LaSn4Te2 in P-3m1; r²SCAN; ΔE_f -0.63 eV per atom
Ca1 Mg1 S2 in R-3m; r2SCAN+rVV10; hole effective mass in the lightest direction 0.41 mₑ; highest hole effective mass in any crystal direction 1.32 mₑ; depth of the highest opposite-spin valence state below the valence band maximum 0.00 eV; splitting between the top two valence bands at the VBM 0.12 eV
Mg1 Rh2 Sn2 (11-20) in P-3m1; r²SCAN; specific surface energy 1.12 J/m2
TiVSbO6 in P42nm; r2SCAN+U; mean atomic volume 10.8 Å3/atom
W7 Zn1 (001) in C2/m; r²SCAN (remark: on (001), next to Zn); r2SCAN E_act for surface dissociation of H2 (gas-phase initial state) 1.19 eV; r²SCAN co-adsorption energy of adjacent H2 fragments 0.17 eV; DFT-r2SCAN transition-state energy for bond cleavage in H2 1.19 eV
Al1 Pt4 Sn3 Te4 in P1; r2SCAN+rVV10; theoretical E_g 0.00 eV
Cs2 In5 Pt3 in R-3m; r2SCAN+rVV10; mean atomic volume 29.0 Å3/atom
Ge3 Pu1 Y3 in C2; r²SCAN; ΔE_f -0.91 eV per atom
Ga1 Se1 Si3 in R3m; HSE06+D3; theoretical E_g 0.00 eV
Al1 Os1 Ru6 Ti6 (0001) in R-3m; r²SCAN; specific surface energy 3.15 J/m2
Mo1 S6 W2 in Cmcm; r2SCAN+D4; shear modulus G 40 GPa; elastic modulus (E) 97 GPa
N17 Sc18 Sn4 in R-3m; r2SCAN+rVV10; mean atomic volume 13.1 Å3/atom